crystal	space group	system	functional	remark	result
O1 Y3	P6$_{3}$22, #182	neutral missing O atom (v$_{\mathrm{O}}$), 24-atom cell	LDA	-	density of electronic states g(E) within roughly 0.4 eV on either side of the Fermi level 1.180 states/eV per atom
Cl8 K3 Pb2	P$\bar{1}$, #2	-	r2SCAN	-	density of electronic states g(E) within roughly 0.4 eV on either side of the Fermi level 0.281 states/eV per atom
Ca1 Ge1 Ta1	P4/nmm, #129	-	PBEsol	-	density of electronic states g(E) within roughly 0.4 eV on either side of the Fermi level 0.578 states/eV per atom
Mn1 Sn2 Zr6	P$\bar{6}$2m, #189	-	r2SCAN	-	density of electronic states g(E) within roughly 0.4 eV on either side of the Fermi level 0.960 states/eV per atom
Ag1 F6 Pt1	R$\bar{3}$, #148	neutral Pt-on-Ag antisite (Pt$_{\mathrm{Ag}}$), 32-atom cell	SCAN+rVV10	-	density of electronic states g(E) within roughly 0.4 eV on either side of the Fermi level 0.623 states/eV per atom
ZrRhAs	Pnma	-	v2-sregTM	doubtful: the average over energy may be far from the value at the Fermi level itself, and can even change the other way	density of electronic states g(E) within roughly 0.4 eV on either side of the Fermi level 0.299 states/eV per atom
delafossite PdCoO2	R-3m	Ca substituting for Co, 1 in 7	PBEsol	doubtful	density of electronic states g(E) within roughly 0.4 eV on either side of the Fermi level 0.515 states/eV per atom
V3Mo2Al	P4/mmm	-	PBEsol	-	density of electronic states g(E) within roughly 0.4 eV on either side of the Fermi level 0.878 states/eV per atom
SnGe5	P21/m	-	optB88-vdW	-	density of electronic states g(E) within roughly 0.4 eV on either side of the Fermi level 0.077 states/eV per atom
Be4FeRu3Si4	Imm2	-	PBEsol	doubtful: it relaxed to a cell whose proportions differ from the given one's by over 8%	density of electronic states g(E) within roughly 0.4 eV on either side of the Fermi level 0.131 states/eV per atom; mixing enthalpy with respect to I4mm BeRuSi and I4mm BeFeSi 17.48 meV atom⁻¹
Ni1 S1 Se1	P2$_{1}$3, #198	-	MVS	-	density of electronic states g(E) within roughly 0.4 eV on either side of the Fermi level 0.727 states/eV per atom
As2 Nb1 Rh1	Pnma, #62	substitutional Au on the Rh site (Au$_{\mathrm{Rh}}$), 1 in 8	HISS	-	density of electronic states g(E) within roughly 0.4 eV on either side of the Fermi level 0.265 states/eV per atom
Ag7 In1	Fm$\bar{3}$m, #225	substitutional Sn on the In site (Sn$_{\mathrm{In}}$), 1 in 4	HSE06	-	density of electronic states g(E) within roughly 0.4 eV on either side of the Fermi level 0.201 states/eV per atom
Au1 Ga2 La1	R$\bar{3}$m, #166	-	PBEsol	-	density of electronic states g(E) within roughly 0.4 eV on either side of the Fermi level 0.478 states/eV per atom
Al4 Rh1 Si2 Sr1	P4/mmm, #123	substitutional Ag on the Rh site (Ag$_{\mathrm{Rh}}$), 12.5% Ag	MS-PBEl	-	density of electronic states g(E) within roughly 0.4 eV on either side of the Fermi level 0.239 states/eV per atom
Sc1 Y1 Zn6	P4/mmm, #123	substitutional Hg on the Zn site (Hg$_{\mathrm{Zn}}$) (next to 8 Zn), 1 in 24	r2SCAN+SOC	-	density of electronic states g(E) within roughly 0.4 eV on either side of the Fermi level 0.284 states/eV per atom
NbSi2	P3112	W substituting for Nb, 1 in 9	LDA	-	density of electronic states g(E) within roughly 0.4 eV on either side of the Fermi level 0.322 states/eV per atom
Mg2 Sr1 Zn9	C2/m, #12	neutral missing Zn atom (v$_{\mathrm{Zn}}$) (site 2 of 3), 36-atom cell	vdW-DF2	-	density of electronic states g(E) within roughly 0.4 eV on either side of the Fermi level 0.294 states/eV per atom
Ca2Rh3As	R-3m	neutral As vacancy, 24-atom cell	HSE06	-	density of electronic states g(E) within roughly 0.4 eV on either side of the Fermi level 0.381 states/eV per atom
Au2 Cu4 Pd1 Sn5	P3m1, #156	neutral Pd-on-Sn antisite (Pd$_{\mathrm{Sn}}$) (site 5 of 5), 36-atom cell	r2SCAN+SOC	-	density of electronic states g(E) within roughly 0.4 eV on either side of the Fermi level 0.395 states/eV per atom
Ag1 La2 Pt3 Si4	P$\bar{4}$m2, #115	neutral missing Si atom (v$_{\mathrm{Si}}$) (site 2 of 3), 40-atom cell	MS1	-	density of electronic states g(E) within roughly 0.4 eV on either side of the Fermi level 0.462 states/eV per atom
Ir3 La8 Se1 Te4	R$\bar{3}$m, #166	neutral Ir-on-Te antisite (Ir$_{\mathrm{Te}}$) (site 2 of 2), 32-atom cell	PBEsol	-	density of electronic states g(E) within roughly 0.4 eV on either side of the Fermi level 0.725 states/eV per atom
InTe	Fm-3m	-	LDA	-	density of electronic states g(E) within roughly 0.4 eV on either side of the Fermi level 0.450 states/eV per atom
ordered Ga$_{0.6}$Al$_{0.4}$P$_{0.6}$Sb$_{0.4}$	R3m, #160	substitutional Ge on the Al site (Ge$_{\mathrm{Al}}$) (next to 4 P), 12.5% Ge	PBEsol	-	density of electronic states g(E) within roughly 0.4 eV on either side of the Fermi level 0.107 states/eV per atom
Sc4Pd2AgIn	R-3m	neutral Sc-on-In antisite, 32-atom cell	r2SCAN+SOC	doubtful: the average over energy may be far from the value at the Fermi level itself, and can even change the other way	density of electronic states g(E) within roughly 0.4 eV on either side of the Fermi level 0.797 states/eV per atom
Co2 Fe1 Pt1	P4/mmm, #123	substitutional Ni on the Co site (Ni$_{\mathrm{Co}}$), 1 in 16	PBEsol	-	density of electronic states g(E) within roughly 0.4 eV on either side of the Fermi level 1.051 states/eV per atom; DOS spin polarization near E$_{F}$ -36.07 %; net μ$_{spin}$ per cell 49.67 μ_B; highest spin magnetic moment among all atomic sites 2.787 μ_B
La4 Pt1	I4/m, #87	substitutional Ag on the Pt site (Ag$_{\mathrm{Pt}}$), 1 in 5	HSE03	-	density of electronic states g(E) within roughly 0.4 eV on either side of the Fermi level 1.149 states/eV per atom
Al4 Co1 Ni2 Ru1	P4/mmm, #123	neutral Ni-on-Co antisite (Ni$_{\mathrm{Co}}$), 32-atom cell	r2SCAN	-	density of electronic states g(E) within roughly 0.4 eV on either side of the Fermi level 0.304 states/eV per atom; DOS spin polarization near E$_{F}$ 2.39 %; net μ$_{spin}$ per cell 4.294 μ_B; highest spin magnetic moment among all atomic sites 1.183 μ_B
ScIn2Hf4N7	C2/m	neutral In vacancy, 28-atom cell	HSE06	-	density of electronic states g(E) within roughly 0.4 eV on either side of the Fermi level 0.167 states/eV per atom
Ag1 Mg4 Sc3	P4/mmm, #123	substitutional Hf on the Sc site (Hf$_{\mathrm{Sc}}$) (14-fold site), 1 in 12	WC	-	density of electronic states g(E) within roughly 0.4 eV on either side of the Fermi level 0.853 states/eV per atom
ThOsSi3	I4mm	-	r2SCAN+D3(BJ)	-	density of electronic states g(E) within roughly 0.4 eV on either side of the Fermi level 0.332 states/eV per atom
Al1 Ba2 Zn1	R3m, #160	-	r2SCAN	-	density of electronic states g(E) within roughly 0.4 eV on either side of the Fermi level 0.975 states/eV per atom